[optB86b-vdW] 3-layer stack of BN in Ab Ca Ab stacking, bottom-up stacking notation, uppercase anions (remark: not checked against measurements): VBM relative to the vacuum level above = -5.911 eV, E_CBM w.r.t. the vacuum above the top surface = -1.501 eV
[optB86b-vdW] stack of MoS2, MoS2 and WS2 (bottom to top) in AbA BcB CbC stacking, atomic planes listed from the bottom, A/B/C for anions, layers strained to share one in-plane unit cell (remark: not checked against measurements): VBM relative to the vacuum level above = -5.518 eV, E_CBM w.r.t. the vacuum above the top surface = -4.412 eV
[rev-vdW-DF2 with spin-orbit coupling] AbA BaB stacking configuration of the H-WSTe-on-MoSe2 bilayer (S-W-Te, S facing MoSe2), atomic planes listed from the bottom, A/B/C for anions, layers strained to share one in-plane unit cell (remark: not checked against measurements): zone-center VBM energy with the top-side vacuum level set to zero = -3.898 eV, proportion of the valence-band-edge state localised in layer 1 from the bottom = 53 %, proportion of the valence-band-edge state localised in layer 2 from the bottom = 47 %, CBM energy at 0.56 of the distance from Γ to K, referenced to the top-surface vacuum level = -3.354 eV, layer-resolved CBM weight (layer 1, numbered bottom to top) = 6 %, layer-resolved CBM weight (layer 2, numbered bottom to top) = 94 %
[HSE06 on r²SCAN+rVV10 geometries] 2L α-In2Se3 (AcBbA/BcCaB, tetrahedral sides inward), biaxial strain of +1%, stacking sequence read from the bottom up, capital letters denote anions (remark: not checked against measurements; a layer's own planes slip at some shifts, so it may keep its form only by symmetry): valence band edge relative to the vacuum level above the top surface (at 0.30 of the distance from Γ to M) = -7.006 eV, proportion of the valence-band-edge state localised in layer 1 from the bottom = 88 %, proportion of the valence-band-edge state localised in layer 2 from the bottom = 12 %, E_CBM(Γ) − E_vac (top side) = -5.762 eV, layer-resolved CBM weight (layer 1, numbered bottom to top) = 48 %, layer-resolved CBM weight (layer 2, numbered bottom to top) = 52 %
[HSE06 on r²SCAN+rVV10 geometries] a stack of α-In2Se3-type In2S3 (fourfold side down), α-In2Se3-type In2S3 (fourfold side down) and α-In2Se3-type In2S3 (fourfold side up) (bottom to top) in AbBcA BcCaB CbAaC stacking, sites lettered from the bottom, anions in capitals (remark: not checked against measurements): VBM relative to the vacuum level above (at 0.39 of the way from Γ to K) = -5.995 eV, proportion of the valence-band-edge state localised in layer 1 from the bottom = 0.00 %, proportion of the valence-band-edge state localised in layer 2 from the bottom = 50 %, proportion of the valence-band-edge state localised in layer 3 from the bottom = 50 %, E_CBM(Γ) − E_vac (top side) = -5.650 eV, layer-resolved CBM weight (layer 1, numbered bottom to top) = 97 %
[DFT (LDA)] CuInP2S6-type monolayer CuInP2S6, under -4% biaxial strain, relaxed from a polar initial structure, polarization up (remark: not checked against measurements): VBM relative to the vacuum level above = -5.586 eV, E_CBM w.r.t. the vacuum above the top surface = -3.814 eV
[r²SCAN+rVV10] 4-layer WS2 with AbA BcB AbA BaB stacking, bottom-up stacking notation, uppercase anions (remark: not checked against measurements): zone-center VBM energy with the top-side vacuum level set to zero = -5.323 eV, proportion of the valence-band-edge state localised in layer 1 from the bottom = 12 %, proportion of the valence-band-edge state localised in layer 2 from the bottom = 46 %, proportion of the valence-band-edge state localised in layer 3 from the bottom = 35 %, proportion of the valence-band-edge state localised in layer 4 from the bottom = 7 %, CBM energy at 0.53 of the distance from Γ to K, referenced to the top-surface vacuum level = -4.034 eV
[HSE06 on r²SCAN+rVV10 geometries] R-type H-MoTe2 homobilayer with AbA BcB registry, biaxial strain of +2%, stacking sequence read from the bottom up, capital letters denote anions (remark: not checked against measurements): zone-center VBM energy with the top-side vacuum level set to zero = -5.131 eV, proportion of the valence-band-edge state localised in layer 1 from the bottom = 47 %, proportion of the valence-band-edge state localised in layer 2 from the bottom = 53 %, CB edge position (K point) vs. top vacuum level = -4.036 eV, layer-resolved CBM weight (layer 1, numbered bottom to top) = 100 %, layer-resolved CBM weight (layer 2, numbered bottom to top) = 0.00 %
[optB86b-vdW] 5-layer stack of WSe2 in AbA CaC AcA CaC AcA stacking, bottom-up stacking notation, uppercase anions (remark: not checked against measurements): VBM relative to the vacuum level above = -5.052 eV, E_CBM w.r.t. the vacuum above the top surface = -3.995 eV
[HSE06 on r²SCAN+rVV10 geometries] WSSe/MoSe2 bilayer (AbA BaB stacking, top layer ordered Se-W-S from the interface outward), atomic planes listed from the bottom, A/B/C for anions, layers strained to share one in-plane unit cell (remark: not checked against measurements): zone-center VBM energy with the top-side vacuum level set to zero = -6.064 eV, proportion of the valence-band-edge state localised in layer 1 from the bottom = 15 %, proportion of the valence-band-edge state localised in layer 2 from the bottom = 85 %, CBM energy at 0.55 of the distance from Γ to K, referenced to the top-surface vacuum level = -4.373 eV, layer-resolved CBM weight (layer 1, numbered bottom to top) = 83 %, layer-resolved CBM weight (layer 2, numbered bottom to top) = 17 %
[HSE06 on r²SCAN+rVV10 geometries] 5-layer stack of MoS2 in AbA BcB CaC AcA CaC stacking, bottom-up stacking notation, uppercase anions (remark: not checked against measurements): zone-center VBM energy with the top-side vacuum level set to zero = -5.779 eV, proportion of the valence-band-edge state localised in layer 1 from the bottom = 3 %, proportion of the valence-band-edge state localised in layer 2 from the bottom = 21 %, proportion of the valence-band-edge state localised in layer 3 from the bottom = 40 %, proportion of the valence-band-edge state localised in layer 4 from the bottom = 29 %, proportion of the valence-band-edge state localised in layer 5 from the bottom = 6 %
[HSE06 on r²SCAN+rVV10 geometries] 3-layer stack of WSi2N4 in AbBcBbA BaAcAaB AbBcBbA stacking, bottom-up stacking notation, uppercase anions (remark: not checked against measurements): zone-center VBM energy with the top-side vacuum level set to zero = -5.491 eV, proportion of the valence-band-edge state localised in layer 1 from the bottom = 22 %, proportion of the valence-band-edge state localised in layer 2 from the bottom = 56 %, proportion of the valence-band-edge state localised in layer 3 from the bottom = 22 %, CB edge position (K point) vs. top vacuum level = -2.826 eV, layer-resolved CBM weight (layer 1, numbered bottom to top) = 11 %